Simulation summary

1. CsGeI3 [P21/m]: DFT-PBE average distance from the Cs site to its 7 nearest neighbors 4.086 Å